Calculated properties

| Compound | System | Theory | Remark | Electronic part (gas phase) of the Gibbs activation barrier at 25 °C [kJ/mol] | ΔΔG‡_solv (continuum model, 25 °C) [kJ/mol] | Zero-point vibrational energy (ZPVE) contribution to the Gibbs energy of activation at 25 °C [kJ/mol] | Thermal enthalpy part of the Gibbs energy barrier at 25 °C [kJ/mol] | Entropic component of the activation free energy (−TΔS, 25 °C) [kJ/mol] |
|---|---|---|---|---|---|---|---|---|
| the aqueous cleavage of the Si-H bond of Si(SiH3)3-H (a cluster model of silicon) by H2F3⁻ | 3 further explicit waters, etchant at 1 mol/L, associative path | ωB97M-V/SMD//B3LYP-D4 | this method missed its lab check | 2.6 | 34.1 | -4.2 | 0.1 | 54.6 |
| the aqueous cleavage of the Si-Ge bond of SiH2(OH)-Ge(SiH3)3 (a cluster model of SiGe) by OH⁻ | 3 further explicit waters, etchant at 1 mol/L, direct path with no adduct | ωB97M-V/SMD//B3LYP-D4 | this method missed its lab check; ωB97M-V's barriers for Ge and SiGe are far above those from measured etch rates | 45.9 | 11.8 | -3.4 | -4.9 | 12.0 |
| Hf(OH)2F–OHf(OH)3 + H3O⁺(aq) (Hf–O acid hydrolysis, HfO2 cluster model) | 3 further explicit waters, etchant at 1 mol/L, hydrolysis | ωB97M-V/SMD//B3LYP-D4 | this method missed its lab check; the metal has fewer neighbors than in many solids, so may react far more easily than its film; the metal may hold too few waters; ωB97M-V's barriers on metals are below measured ones; forms with a further bridge, which can be much lower, were left out | 22.0 | 38.7 | 0.6 | -5.1 | 9.9 |
| HCl-induced splitting of Si(OSiH3)2(OH)-OSiH3 (SiO2 model cluster) at its Si–O bond under aqueous conditions | 3 further explicit waters, etchant at 1 mol/L, its parts already together, direct path with no adduct | ωB97M-V/SMD//B3LYP-D4 | this method missed its lab check | -40.2 | 71.2 | 4.6 | 4.2 | 47.3 |
| aqueous cleavage of the Si-H bond of Si(OSiH3)3-H (a cluster model of silicon's native oxide) by HF2⁻ with NH4⁺ | 3 further explicit waters, etchant at 1 mol/L, its parts already together, associative path | ωB97M-V/SMD//B3LYP-D4 | this method missed its lab check | 16.0 | 1.3 | 2.7 | -0.2 | 59.0 |
| aqueous cleavage of the Si-O bond of Si(OSiH3)2(OH)-OSiH3 (a cluster model of SiO2) by water (helped by acetic acid) | 3 further explicit waters, etchant at 1 mol/L, associative path | ωB97M-V/SMD//B3LYP-D4 | this method missed its lab check | 18.9 | 4.2 | -1.4 | -4.8 | 69.0 |
| the aqueous cleavage of the B-O bond of B(OH)2-OSi(OH)3 (a cluster model of borosilicate glass) by H2SO4 | 3 further explicit waters, etchant at 1 mol/L, its parts already together, associative path | ωB97M-V/SMD//B3LYP-D4 | this method missed its lab check | -79.4 | 66.4 | 9.5 | -5.3 | 68.6 |
| silicon nitride wet-etch step in which water, aided by H3PO4, cleaves the Si–N bond of Si(OH)2-NH in the ring cluster model Si(OH)2NH(SiH2NH)3 in aqueous solution | 3 further explicit waters, etchant at 1 mol/L, associative path | ωB97M-V/SMD//B3LYP-D4 | this method missed its lab check; ωB97M-V's Si-N barriers are far below those from measured etch rates | 0.8 | -20.2 | 13.9 | -4.9 | 67.8 |
| aqueous Si–N cleavage of the SiH(OH)2-NHSiH3 cluster model of SiN_x with water as the reactant and H3PO4 as the promoter | 3 further explicit waters, etchant at 1 mol/L, associative path | ωB97M-V/SMD//B3LYP-D4 | this method missed its lab check; ωB97M-V's Si-N barriers are far below those from measured etch rates | -73.9 | 42.0 | 18.7 | -4.5 | 63.7 |
| Si(OH)2F–OSiH3 + H3O⁺(aq) (Si–O acid hydrolysis, SiO2 cluster model) | no further explicit waters, etchant at 1 mol/L, associative path | ωB97M-V/SMD//B3LYP-D4 | this method missed its lab check; with so few waters the separated reactants lie too high, so the etchant seems too reactive | -80.4 | 125.7 | 1.9 | -1.2 | 36.9 |
| Ti–N bond breaking by HF(aq) aided by H3O⁺(aq) at an oxidized titanium nitride surface (cluster model: Ti(OH)3-NH2) | 3 further explicit waters, etchant at 1 mol/L, its parts already together, a path on which the metal first binds the new group | ωB97M-V/SMD//B3LYP-D4 | this method missed its lab check; the metal has fewer neighbors than in many solids, so may react far more easily than its film; the metal may hold too few waters; ωB97M-V's barriers on metals are below measured ones | 54.8 | -6.7 | -5.2 | -1.1 | 1.5 |
| aqueous Si–N cleavage of the Si(OH)3-N(SiH3)2 cluster model of SiN_x with water as the reactant and HF as the promoter | 3 further explicit waters, etchant at 1 mol/L, associative path | ωB97M-V/SMD//B3LYP-D4 | this method missed its lab check; ωB97M-V's Si-N barriers are far below those from measured etch rates | -4.0 | 8.6 | 15.9 | -4.0 | 64.0 |